## InAgS2 (space group R-3m)
r²SCANh results
computed band gap Eg: 1.0 eV
observed: InAgS2 (chalcopyrite, I-42d): band gap 1.9 eV (298 K, low-temperature form)